First-principles data

BaNi2GeAs (space group C2/m, no. 12), [010] axis strained uniaxially by -2% | DFT (PBEsol) | lattice constant a: 12.34 Å | lattice constant b: 4.065 Å | lattice constant c: 8.284 Å | density: 6.866 g/cm³ | mean distance to the nearest neighbour: 2.531 Å | shortest distance from Ba to its first shell of neighbours: 3.362 Å
Pb3S2Se (space group P-3m1, no. 164) | DFT (PBEsol) | lattice constant a: 4.219 Å | lattice constant c: 20.68 Å | density: 7.964 g/cm³ | mean distance to the nearest neighbour: 2.977 Å | shortest distance from Pb to its first shell of neighbours: 2.956 Å | longest distance from Pb to its first shell of neighbours: 3.037 Å
CuAlTi2O6 (space group R3, no. 146), (0001)-plane biaxial strain: -1.5% | DFT (r2SCAN) | lattice constant a: 4.940 Å | lattice constant c: 13.63 Å | density: 4.882 g/cm³ | mean distance to the nearest neighbour: 1.886 Å | shortest distance from Al to its first shell of neighbours: 1.882 Å | longest distance from Al to its first shell of neighbours: 1.956 Å
Au2PbSb2 (space group Cmcm, no. 63) | DFT (PBE) | lattice constant a: 3.919 Å | lattice constant b: 12.51 Å | lattice constant c: 13.07 Å | density: 8.757 g/cm³ | mean distance to the nearest neighbour: 2.664 Å
TaNbO4 (space group P21/c) | DFT (r2SCAN) | lattice constant a: 5.729 Å | lattice constant b: 4.953 Å | lattice constant c: 5.727 Å | density: 7.938 g/cm³ | mean distance to the nearest neighbour: 2.003 Å | β of the conventional cell: 119.6 °
TaPO5 (space group C2/c, no. 15), (100)-plane biaxial strain: -1.2% | DFT (r2SCAN) | lattice constant a: 7.459 Å | lattice constant b: 7.289 Å | lattice constant c: 7.334 Å | density: 5.586 g/cm³ | mean distance to the nearest neighbour: 1.636 Å | shortest distance from P to its first shell of neighbours: 1.518 Å
Zn4S2SeTe (space group P3m1), P3m1 order with 40% unlike pairs | DFT (PBEsol) | lattice constant a: 3.955 Å | lattice constant c: 13.02 Å | density: 5.014 g/cm³ | mean distance to the nearest neighbour: 2.374 Å
SbB3P4 (space group R3m, no. 160), at 3 GPa | DFT (PBE) | lattice constant a: 3.168 Å | lattice constant c: 39.74 Å | density: 4.010 g/cm³ | mean distance to the nearest neighbour: 2.024 Å